Computed values

DFT (PBEsol) gives hexagonal SrLa2Ag6 (No. 191) a DOS within ~0.4 eV of E_F of 0.661 states/eV per atom.

vdW-DF predicts that orthorhombic LuPtAl (No. 62) has a DOS within ~0.4 eV of E_F of 0.459 states/eV per atom.

DFT (r2SCAN) predicts that monoclinic BaLaFeBiO6 (No. 8) has a DOS within ~0.4 eV of E_F of 0.121 states/eV per atom, a DOS spin polarization near E_F of -10.75 % and a largest local magnetic moment (spin contribution) of 3.823 μ_B.

HSE03 predicts that a neutral Hf antisite on the Rh site (Hf_Rh) in trigonal HfRhP (No. 157) (27-atom cell) has a DOS within ~0.4 eV of E_F of 0.364 states/eV per atom.

DFT-LDA gives a neutral Fe vacancy in Ta3Fe (Pm-3n) (32-atom cell) a DOS within ~0.4 eV of E_F of 0.833 states/eV per atom.

hybrid DFT (HSE06) predicts that Bi incorporated on the Zr sublattice (Bi_Zr) in monoclinic ZrTiTe4 (No. 10) (1 in 4) has a DOS within ~0.4 eV of E_F of 0.194 states/eV per atom.

optB88-vdW gives Lu incorporated on the Sn sublattice (Lu_Sn) in L12 Ni3Sn (No. 221) (1 in 8) a DOS within ~0.4 eV of E_F of 0.866 states/eV per atom.

MS-B86bl predicts that a neutral Sn antisite on the Pd site (Sn_Pd) in tetragonal Pt6PdSn (No. 123) (32-atom cell) has a DOS within ~0.4 eV of E_F of 0.939 states/eV per atom.

DFT (r2SCAN) predicts that a neutral missing Zr atom (V_Zr) in hexagonal Zr2ZnN (No. 194) (32-atom cell) has a DOS within ~0.4 eV of E_F of 0.476 states/eV per atom.

DFT (r2SCAN) gives Pb incorporated on the In sublattice (Pb_In) in cubic Ba2InReO6 (No. 225) (1 in 4) a DOS within ~0.4 eV of E_F of 0.262 states/eV per atom, a DOS spin polarization near E_F of 98.17 %, a total magnetic moment per cell of 7.001 μ_B and a largest local magnetic moment (spin contribution) of 1.989 μ_B.

rev-vdW-DF2 gives A15 Mo3Sn (Pm-3n) a DOS within ~0.4 eV of E_F of 0.567 states/eV per atom.

DFT-LDA predicts that trigonal Ru7Ir5 (No. 156) has a DOS within ~0.4 eV of E_F of 0.876 states/eV per atom.